First-principles data

BN [F-43m], C on N's site, charge 0, spin 1/2, about C3v symmetry, nucleus: B with 4 N at 1.56 to 1.58 Å, 4.03 Å from the atom with the most spin, mean of 3 alike by DD-PBE0 on HSE06 geometries => isotropic hyperfine parameter a for ¹¹B 3.69 MHz, ¹¹B anisotropic hyperfine constant b (A∥ = a + 2b) 1.80 MHz, ¹¹B quadrupolar coupling constant C_Q 0.28 MHz, integrated spin magnetization in the atom's Voronoi volume 0.011 electrons